DFT results

| Formula | Space group | Case | Theory | Remark | Result |
|---|---|---|---|---|---|
| freestanding 2H-phase WS2 monolayer with one S atom replaced by P under 2% in-plane biaxial tension | - | - | r2SCAN+rVV10 | such values missed their lab check | (1-/0) charge transition level above the VBM 0.52 eV; (1-/0) charge transition level below the CBM 0.95 eV; (0/-1) charge transition level relative to the vacuum level -5.30 eV |
| monoclinic HfO2 | P21/c | complex of a Ba dopant on a Hf site and a Ti dopant on a Hf site, lowest-energy configuration for each charge state | DFT (r2SCAN) | not checked against measurements | (3-/2-) charge transition level above the VBM 4.02 eV; rate of change with pressure of E_T − E_V for the (-2/-3) level 20 meV/GPa; pressure coefficient of the energy separation from the (-2/-3) level up to the CBM -14 meV/GPa |
| interstitial La in a-SiCN:H with 21 at.% H | - | mean over the most stable site of each cell | DFT (r2SCAN) | not checked against measurements; the glass is a bond-switching model; the guest binds to a flaw of the glass in some cells; inside a band | (1+/3+) charge transition level above the VBM -0.08 eV |
| luzonite-type AlAs4Ga3 | - | C dopant on an As site, alloy with an ordered atomic arrangement | HSE06 + a hydrogenic model with r2SCAN's band mass | not checked against measurements | (1-/0) charge transition level above the VBM 0.04 eV; (1-/0) charge transition level below the CBM 1.63 eV |